Crystal	Space group	Case	Theory	Remark	Result
wurtzite ZnO	P63mc	P on O's site, charge 0, spin 1/2, about C1 symmetry, nucleus: O with 4 Zn at 1.96 to 1.99 Å, 3.29 Å from the atom with the most spin	HSE06 hybrid DFT	-	isotropic ¹⁷O hyperfine coupling a -12.1 MHz; axial ¹⁷O hyperfine coupling b (A∥ = a + 2b) -5.14 MHz; quadrupole coupling eQVzz/h of ¹⁷O -0.60 MHz; field-gradient asymmetry η 0.84; net spin on the atom (in its Voronoi cell) 0.030 electrons; net s spin on the atom (in its PAW sphere) 0.002 electrons
monoclinic HfO2	P21/c	vacancy of O, charge +1, spin 1/2, on the O site with 3 Hf at a mean 2.08 Å, about C1 symmetry, nucleus: O with 3 Hf at 2.05 to 2.11 Å, 3.65 Å from the atom with the most spin	PBEsol on HSE06 geometries	-	isotropic ¹⁷O hyperfine coupling a -9.13 MHz; axial ¹⁷O hyperfine coupling b (A∥ = a + 2b) -2.66 MHz; quadrupole coupling eQVzz/h of ¹⁷O 0.72 MHz; net spin on the atom (in its Voronoi cell) 0.042 electrons
α-quartz SiO2	P3_221	complex of a Ge dopant on a Si site and a C dopant on a Si site, charge +1, spin 1/2, about C1 symmetry, nucleus: O with 2 Si at 1.60 to 1.62 Å, 2.57 Å from the atom with the most spin	PBEsol on HSE06 geometries	-	isotropic ¹⁷O hyperfine coupling a -0.23 MHz; axial ¹⁷O hyperfine coupling b (A∥ = a + 2b) -16.6 MHz; quadrupole coupling eQVzz/h of ¹⁷O -4.60 MHz; net spin on the atom (in its Voronoi cell) 0.097 electrons
β-Si3N4	P63/m	Al on Si's site next to interstitial O, charge 0, spin 1/2, about C1 symmetry, nucleus: O with 1 N at 1.44 Å and 1 Al at 1.99 Å, part of the defect and with the most spin	PBEsol on HSE06 geometries	-	isotropic ¹⁷O hyperfine coupling a -20.5 MHz; axial ¹⁷O hyperfine coupling b (A∥ = a + 2b) -62.3 MHz; quadrupole coupling eQVzz/h of ¹⁷O 12.5 MHz; net spin on the atom (in its Voronoi cell) 0.372 electrons
MgO	Fm-3m	C on O's site, charge -1, spin 1/2, about D3d symmetry, nucleus: O with 6 Mg at 2.10 to 2.11 Å, 5.95 Å from the atom with the most spin, mean of 6 alike	PBEsol on HSE06 geometries	-	isotropic ¹⁷O hyperfine coupling a -0.51 MHz; axial ¹⁷O hyperfine coupling b (A∥ = a + 2b) -0.25 MHz; quadrupole coupling eQVzz/h of ¹⁷O 0.09 MHz; net spin on the atom (in its Voronoi cell) 0.001 electrons
monoclinic ZrO2	P2_1/c	Cu dopant on a Zr site, charge +2, spin 3/2, about C1 symmetry, nucleus: O with 1 Cu at 1.84 Å and 2 Zr at 2.36 to 2.42 Å, with the most spin	DD-PBE0 on HSE06 geometries	a lower, rearranged state exists; the ground state is unsure	isotropic ¹⁷O hyperfine coupling a -19.2 MHz; axial ¹⁷O hyperfine coupling b (A∥ = a + 2b) -41.8 MHz; quadrupole coupling eQVzz/h of ¹⁷O -12.3 MHz; net spin on the atom (in its Voronoi cell) 0.888 electrons
anatase TiO2	I4_1/amd	vacant Ti site, charge -1, spin 1/2, about Cs symmetry, nucleus: O with 2 Ti at 1.79 to 1.82 Å, 2.62 Å from the atom with the most spin, mean of 2 alike	HSE06 hybrid DFT	this charge is never the stable one; the state is in doubt	isotropic ¹⁷O hyperfine coupling a -5.08 MHz; axial ¹⁷O hyperfine coupling b (A∥ = a + 2b) -1.43 MHz; quadrupole coupling eQVzz/h of ¹⁷O -0.76 MHz; field-gradient asymmetry η 0.53; net spin on the atom (in its Voronoi cell) 0.007 electrons; net s spin on the atom (in its PAW sphere) 0.001 electrons
alpha-Al2O3	-	Cu interstitial, charge +3, spin 1, about S6 symmetry, nucleus: O with 4 Al at 1.91 to 2.12 Å and 1 Cu at 1.92 Å, 1.92 Å from the atom with the most spin, mean of 6 alike	DD-PBE0 on HSE06 geometries	-	isotropic ¹⁷O hyperfine coupling a -19.8 MHz; axial ¹⁷O hyperfine coupling b (A∥ = a + 2b) -14.7 MHz; quadrupole coupling eQVzz/h of ¹⁷O -3.44 MHz; net spin on the atom (in its Voronoi cell) 0.152 electrons
bixbyite In2O3	-	complex of a N dopant on an O site and a Ge dopant on an In site, charge +3, spin 1/2, on the In site with 6 O at a mean 2.19 Å, about C1 symmetry, nucleus: O with 1 N at 1.35 Å and 2 In at 2.30 to 2.33 Å, 1.35 Å from the atom with the most spin	r2SCAN on HSE06 geometries	in a test radical the isotropic part was over 25% off the all-electron value	isotropic ¹⁷O hyperfine coupling a -38.2 MHz; axial ¹⁷O hyperfine coupling b (A∥ = a + 2b) -39.2 MHz
monoclinic Ga2O3	-	complex of a N dopant on an O site and a N dopant on an O site, charge -1, spin 1/2, on the O site with 3 Ga at a mean 1.87 Å and the O site with 3 Ga at a mean 1.87 Å, about C2h symmetry, nucleus: O with 3 Ga at 1.83 to 1.97 Å, 2.95 Å from the atom with the most spin, mean of 4 alike	PBEsol on HSE06 geometries	this charge is never the stable one	isotropic ¹⁷O hyperfine coupling a -1.42 MHz; axial ¹⁷O hyperfine coupling b (A∥ = a + 2b) -1.23 MHz; quadrupole coupling eQVzz/h of ¹⁷O 5.00 MHz; net spin on the atom (in its Voronoi cell) 0.006 electrons
Si2N2O	Cmc21	vacancy of Si, charge -1, spin 1/2, about C1 symmetry, nucleus: O with 2 Si at 1.62 to 1.63 Å, 2.64 Å from the atom with the most spin	r2SCAN on HSE06 geometries	this charge is never the stable one; in a test radical the isotropic part was over 25% off the all-electron value	isotropic ¹⁷O hyperfine coupling a -7.46 MHz; axial ¹⁷O hyperfine coupling b (A∥ = a + 2b) -7.38 MHz
InGaZnO4	P2/m	complex of a N dopant on an O site and an Al dopant on a Ga site, Ga and Zn ordered in rows, charge +2, spin 1/2, on the O site with 2 Ga and 2 Zn at a mean 1.99 Å, about Cs symmetry, nucleus: O with 1 N at 1.37 Å, 1 Al at 2.04 Å and 1 In at 2.23 Å, 1.37 Å from the atom with the most spin	PBEsol on HSE06 geometries	-	isotropic ¹⁷O hyperfine coupling a -14.9 MHz; axial ¹⁷O hyperfine coupling b (A∥ = a + 2b) -53.7 MHz; quadrupole coupling eQVzz/h of ¹⁷O -10.3 MHz; net spin on the atom (in its Voronoi cell) 0.322 electrons